First-principles data

compound & symmetry & system & functional & remark & result \\
\hline
NaSrBi & - & (10-10)-oriented film, film thickness ~7 Å, plane indexed on the ordered lattice & HSE06 hybrid DFT & - & CBM depth below vacuum 2.78 eV \\
LiAuH2 & R-3m, No. 166 & (11-20) surface plane, 7.8-Å-thick slab & HSE06 hybrid DFT & - & computed energy gap 1.80 eV \\
Ni5Si & Pmmn, No. 59 & - & r2SCAN meta-GGA & - & V/N 10.4 Å3/atom \\
MgPtO3 & R3c, No. 161 & - & DFT (PBEsol) & doubtful & static relative permittivity 12.2 \\
D024 TiPd3 & - & Mn_Ti center (site 2 of 2), site fraction 1/12 & DFT (PBEsol) & - & substitutional energy 1.38 eV \\
LaZn5Ga2 & Immm & Sn substituting for Ga, 1 in 8 & DFT (PBEsol) & - & substitutional energy 0.45 eV \\
FeIr3 & P4/mmm, No. 123 & Pd_Fe center, site fraction 1/8 & r2SCAN meta-GGA & doubtful & substitutional energy 1.06 eV \\
Na2LiCoH6 & Fm-3m, No. 225 & (110) surface plane, 9.9-Å-thick slab & DFT (PBEsol) & - & CBM depth below vacuum 2.71 eV \\